Computed values

formula; space group; system; method; ΔE vs. the undeformed cell [meV/atom]; ⟨σ∥⟩ (tension positive) [GPa]
SrPbTi2O6; P4/mmm; +1.5% biaxial (001) strain at constant perpendicular cell length; revTPSS; 6.260; 6.013
Cu2CdSnO4; C2/m; (001) in-plane biaxial strain of -1.5%; MACE-MPA-0 (machine-learned potential); 4.143; -3.012